gas-phase reaction Ge(SiH3)Cl3 → GeCl3 + SiH3 by ωB97M-V//PBE0-D3(BJ) -> bond dissociation enthalpy (BDE) at 298 K 294.1 kJ/mol, Gibbs free energy change of the reaction at 298 K and 1 bar 245 kJ/mol, Gibbs free energy change of the reaction at 500 K and 1 bar 211 kJ/mol, Gibbs free energy change of the reaction at 700 K and 1 bar 177 kJ/mol
unmodified copper (111), ordered monolayer of the phosphonic acid C12H11O3P (R-PO(OH)2 → RPO3H* + ½ H2, R = biphenyl-4-yl), surface density 5.21 molecules per nm², 2 in each cell by optB88-vdW on rev-vdW-DF2 geometries (remark: this kind of calculation missed its lab check; such changes were mostly too negative; noisy by about 0.05 eV) -> change in work function after coating (Δφ) -1.24 eV
interstitial N$_{2}$ in amorphous InGaZnO_x (In:Ga:Zn = 2:1:1), averaged over sites adjacent to voids, E$_{F}$ at the CBM, relative to N$_{2}$ gas by r²SCAN (remark: a learned potential made the glass; not checked against measurements; without dispersion) -> formation energy in charge state 0 0.95 eV
trimethylsilylated α-cristobalite SiO$_{2}$(101) (2.4 OSiMe3/nm², 2.4 OH/nm²), surface Si atom (bonded to O and 2 C, and to O of the adsorbate; 1.4 Å below the adsorbate-free surface's top heavy atom) beside reacted acetylacetone (enol) (turned into C6H11O2 (with CH3 from the slab, on Si)), θ = 0.61 nm⁻² by HSE06 ΔSCF on r2SCAN+rVV10 geometries (remark: its lab check passed, but had no case like this; one of several forms of this termination; other products may be lower) -> Si 2p3/2 core-electron binding energy (CEBE) from the adsorbate-free substrate's vacuum level on a scale anchored to one measured line 106.38 eV, binding energy offset of the silicon 2p3/2 photoemission peak from the substrate's own peak -1.49 eV